amorphous 1:4:1 indium-gallium-zinc oxide, O atom (of a hydroxyl; neighbours Ga at 2.08 Å (which has 5 O), In at 2.18 Å (5 O), In at 2.38 Å (6 O); H at 0.989 Å; 0.99 Å from the defect) at interstitial H (charge +1; as a hydroxyl; nearest metals Ga at 2.4 Å, Zn at 2.5 Å, In at 2.6 Å, In at 2.8 Å and Zn at 3.4 Å) | r2SCAN (remark: such values missed their lab check; a learned potential made the glass) | ¹⁷O quadrupole coupling constant (C_Q) -5.22 MHz | asymmetry parameter η of the electric field gradient tensor 0.42
amorphous ternary oxide containing indium and gallium in a mole ratio of 1 to 5, O atom (bonded to 1 In and 2 Ga; 3.90 Å from the defect) at an O vacancy with two H 4.0 and 5.8 Å away (charge +2; as one H on metal and a hydroxyl; the missing O was bonded to 3 Ga; the metals nearest to the vacant site are Ga at 2.1 Å, Ga at 2.2 Å, Ga at 2.6 Å, Ga at 2.8 Å and Ga at 3.0 Å) | LAK on r²SCAN geometries (remark: such values missed their lab check; a learned potential made the glass; includes a lasting rearrangement of the glass) | ¹⁷O quadrupole coupling constant (C_Q) 5.91 MHz
Ga2O3 in the amorphous state, O atom (bonded to 3 Ga at 1.83 to 1.89 Å) (the 2nd highest in coupling of 3 such), no defects, quench #6 | LAK on r²SCAN geometries (remark: such values missed their lab check; a learned potential made the glass) | ¹⁷O quadrupole coupling constant (C_Q) 5.85 MHz
amorphous Ga-Zn oxide (Ga:Zn = 1:1), O atom (bonded to 1 Ga and 3 Zn; 3.28 Å from the defect) at an O vacancy holding one H (charge +1; as H on metal; the missing O was bonded to 1 Ga and 2 Zn; nearest metals Zn at 1.7 Å, Zn at 2.0 Å, Ga at 2.9 Å, Ga at 3.0 Å and Ga at 3.4 Å) | LAK on r²SCAN geometries (remark: such values missed their lab check; a learned potential made the glass) | ¹⁷O quadrupole coupling constant (C_Q) -3.12 MHz